According to RPBE, a (130)-oriented surface of orthorhombic Pt<sub>2</sub>ScSi (#63) has a DFT (RPBE) adsorption energy for O* of -1.31 eV.

According to r²SCAN+rVV10, tetragonal MgK<sub>2</sub>GeTe<sub>4</sub> (#121) has a magnetic moment of 0.00 Bohr magnetons per atom.

According to DD-r²SCANH with spin-orbit coupling, monoclinic GaCuTeS (#9) has a calculated electronic band gap of 1.52 eV.

According to r²SCAN+rVV10, rock-salt CaSe has a modulus of rigidity (G) of 37 GPa and a Young's modulus of 91 GPa.

According to r²SCAN+rVV10, tetragonal Bi<sub>2</sub>AgY (#129) has a bulk elastic modulus of 66 GPa.

According to r2SCAN, tetragonal Ni<sub>3</sub>Ca<sub>5</sub> (#140) has a bulk elastic modulus of 38 GPa.

At the r²SCAN+rVV10 level, monoclinic SnAl<sub>2</sub>O<sub>5</sub> (#15) shows a bulk elastic modulus of 218 GPa.

At the r²SCAN+U level, orthorhombic Ti<sub>5</sub>CaO<sub>11</sub> (#62) shows a magnetic moment of 0.00 Bohr magnetons per atom.

According to r2SCAN, rhombohedral TiPbS<sub>2</sub> (#166) has a ρ of 5.88 g cm⁻³, an energy relative to competing phases of 3 meV atom⁻¹ and a DOS at the Fermi level of 0.53 per eV per atom.

According to r2SCAN, monoclinic AlScMgO<sub>4</sub> (#11) has an average volume per atom of 10.8 Å3/atom.

According to r²SCAN+rVV10, orthorhombic CuYCa (#63) has a ΔE for the lowest-energy site swap of two unlike atoms of 0.52 eV.

At the RPBE level, a (110)-oriented surface of cubic Ni<sub>16</sub>Zr<sub>6</sub>Ge<sub>7</sub> (#225) (remark: on the Zr2Ni8Ge3 side of (110), C next to Zr, O to Ni and Zr, at a higher saddle than the lowest, with the bond at 1.72 Å) shows a CO<sub>2</sub> dissociation TS energy (RPBE) of -1.36 eV.

At the r²SCAN+D4 level, a (010)-oriented surface of orthorhombic TaTe<sub>5</sub> (#63) shows an E<sub>vac</sub> − E<sub>F</sub> of 4.14 eV.

At the r2SCAN level, triclinic RbCO<sub>2</sub>N<sub>6</sub> (#2) shows a ρ of 2.50 g cm⁻³, an energy relative to competing phases of 685 meV atom⁻¹ and an atomisation energy per atom of 4.28 eV per atom.

According to LDA, a neutral missing rhodium atom in orthorhombic AlRh<sub>6</sub>Ti<sub>5</sub> (#71) (rhodium-rich environment) has a formation energy E<sub>f</sub> of 2.58 eV.

At the r2SCAN level, a (001)-oriented surface of m-Nb<sub>12</sub>O<sub>29</sub> shows a specific surface energy of 0.58 J/m^2.